Computed values

r²SCAN ΔSCF on r²SCAN+rVV10 geometries gives a Cl atom (bonded to 2 La of the surface; accepting an H bond from O) of reacted HCl (split into Cl (on La) and H (on O)) on clean hexagonal La2O3(0001) (adsorbed at a surface density of 0.83 × 10¹⁴ per cm²) (remark: not checked against measurements; other products may be lower; a little less sure, as it converged slowly) a core-level Cl 2p3/2 binding-energy shift (relative to Cl bonded to H in gaseous HCl) of -4.89 eV and a final-state (screening) part of the Cl 2p3/2 shift (relative to Cl bonded to H in gaseous HCl) of -2.59 eV. PBEsol ΔSCF on r²SCAN+rVV10 geometries gives a Cl atom (bonded to Ta; Cl-Ta 2.30 Å) of intact adsorbed TaCl5 on bare Si(100) p(2×2) surface with tilted dimers (adsorbed at a surface density of 0.85 × 10¹⁴ per cm²) (remark: not checked against measurements; partly dissociated, with a bond stretched by over 18%; at best metastable, as a reacted form is lower; less sure, as electrons probably drifted into a level that the hole pulls down; a charge-transfer final state, so the main line may lie higher) a core-level Cl 2p3/2 binding-energy shift (relative to Cl bonded to Ta in gaseous TaCl5, a mean over 5 such atoms) of -1.84 eV. HSE06 ΔSCF on r²SCAN+rVV10 geometries gives a Cl atom (in Cl2Si; bonded to Si, and to Al of the surface; Cl-Si 2.35 Å, Cl-surface Al 2.28 Å) of the adsorbed product of the step SiCl3* → SiCl2* + Cl* (earlier: Si2Cl6 dissociates at its bond to SiCl3; SiCl3 = trichlorosilyl) on bare, unpassivated (0001) surface of the α polymorph of Al2O3 (adsorbed at a surface density of 0.73 × 10¹⁴ per cm²) (remark: not checked against measurements; the product may have lower forms) a core-level Cl 2p3/2 binding-energy shift (relative to Cl bonded to Si in gaseous Si2Cl6) of -1.27 eV. PBEsol ΔSCF on r²SCAN+rVV10 geometries gives a Cl atom (bonded to Mo, and to Zr of the surface; Cl-Mo 2.59 Å, Cl-surface Zr 2.68 Å) of intact adsorbed MoOCl4 on pristine (-111) facet of m-ZrO2 (adsorbed at a surface density of 0.75 × 10¹⁴ per cm²) (remark: not checked against measurements; partly dissociated, with a bond stretched by over 18%) a core-level Cl 2p3/2 binding-energy shift (relative to Cl bonded to Mo in gaseous MoOCl4) of -2.21 eV.